DFT results

1. monoclinic HfO$_2$ with a fluorinated (001) face carrying bridging fluorine at an areal density of 7.6 nm⁻², O atom (bonded to H and C; donating an H bond to O) of intact adsorbed acetylacetone (enol), adsorbed at a surface density of 0.95 × 10¹⁴ per cm²: r2SCAN on r2SCAN+rVV10 geometries (remark: one of several forms of this termination; the surface is metastable, as it has a lower form) Bader charge of O (ground state) -1.21 e, Bader charge of O (with the core hole, counting its charge) -0.78 e, adsorbate's gain of Bader electrons with the core hole (which overstates the charge transfer) 0.09